| formula | space group | case | method | remark | E_surf [J/m2] |
|---|---|---|---|---|---|
| Co2Fe3Ir3 | P4mm, No. 99 | (1 0 3) surface plane | DFT-r2SCAN | - | 2.5 |
| chalcopyrite As2MgSn | - | (1 0 2) surface plane | r2SCAN+rVV10 | - | 0.8 |
| Ga2O4Sr | P21, No. 4 | (1 0 -1) surface plane | DFT-r2SCAN | - | 1.2 |
| SiSn | P63mc, No. 186 | (11-22) surface plane | DFT-r2SCAN | may be polar | 1.1 |
| AgBiTi2O6 | Pmc21 | (010) surface | r2SCAN+rVV10 | - | 1.2 |
| Cl4Cs2Sn | I4/mmm, No. 139 | (1 1 6) surface plane | r2SCAN+rVV10 | perhaps lowered by a distortion | 0.2 |
| AlNiSiY | Cmcm, No. 63 | (1 3 1) surface plane, NM calculation | DFT-r2SCAN | - | 1.4 |
| Br5ClSb2 | P1, No. 1 | (0 1 0) surface plane | r2SCAN+rVV10 | - | 0.1 |
| Ca9Sn3N2 | P-3m1 | (01-11) surface | DFT-r2SCAN | - | 0.8 |
| B6Ba2Ir3Os3Sr | F222, No. 22 | (1 0 3) surface plane | DFT-r2SCAN | - | 1.4 |
| Ba2O9Re2 | P212121, No. 19 | (1 1 0) surface plane | DFT-PBEsol | - | 0.2 |
| Cl6KV | I-4, No. 82 | (2 1 3) surface plane | r2SCAN+rVV10 | - | 0.1 |